{"formula": "Cu2BeSnTe4", "sg": "I-4", "case": "(110) surface", "xc": "r2SCAN+rVV10", "remark": "may be polar", "surface energy σ [J m-2]": 0.6}
{"formula": "InNi6Y12", "sg": "Im-3, #204", "case": "(100) surface", "xc": "DFT-r2SCAN", "surface energy σ [J m-2]": 1.2}
{"formula": "Be2Co3Lu", "sg": "P6/mmm, #191", "case": "(20-21) surface", "xc": "DFT-r2SCAN", "surface energy σ [J m-2]": 2.3}
{"formula": "Ca3MgO", "sg": "Pm-3m", "case": "(210) surface", "xc": "DFT-r2SCAN", "surface energy σ [J m-2]": 0.7}
{"formula": "Ba5SiI4", "sg": "I4/m", "case": "(231) surface", "xc": "DFT-r2SCAN", "surface energy σ [J m-2]": 0.3}
{"formula": "olivine-type ZnLu2S4", "case": "(001) surface", "xc": "DFT-r2SCAN", "surface energy σ [J m-2]": 0.8}
{"formula": "BeSiP2", "sg": "I-42d, #122", "case": "(101) surface", "xc": "r2SCAN+rVV10", "surface energy σ [J m-2]": 1.4}
{"formula": "Mn6Si2B", "sg": "P-62m, #189", "case": "(20-21) surface", "xc": "DFT-r2SCAN", "surface energy σ [J m-2]": 1.9}
{"formula": "ZnCsI3", "sg": "Cmc2_1, #36", "case": "(201) surface", "xc": "r2SCAN+rVV10", "remark": "perhaps lowered by a distortion", "surface energy σ [J m-2]": 0.2}
{"formula": "NbIBr2Cl", "sg": "Immm, #71", "case": "(013) surface", "xc": "r2SCAN+rVV10", "surface energy σ [J m-2]": 0.1}
{"formula": "SnGa4Sb2Se", "sg": "I-42m, #121", "case": "(100) surface", "xc": "r2SCAN+rVV10", "surface energy σ [J m-2]": 0.7}
{"formula": "Sc4ZrN5", "sg": "I4/mmm", "case": "(112) surface", "xc": "DFT-r2SCAN", "surface energy σ [J m-2]": 1.8}
{"formula": "CaSr2As2", "sg": "Ibam, #72", "case": "(121) surface", "xc": "r2SCAN+rVV10", "surface energy σ [J m-2]": 0.7}
{"formula": "Ga2Zr2Sc", "sg": "P4/mbm, #127", "case": "(201) surface", "xc": "DFT-r2SCAN", "surface energy σ [J m-2]": 1.7}
{"formula": "Cd5Na7", "sg": "C2/m, #12", "case": "(11-1) surface", "xc": "r2SCAN+rVV10", "remark": "perhaps lowered by a distortion", "surface energy σ [J m-2]": 0.5}
{"formula": "La2OSe2", "sg": "P2_1/c, #14", "case": "(11-1) surface", "xc": "r2SCAN+rVV10", "surface energy σ [J m-2]": 0.8}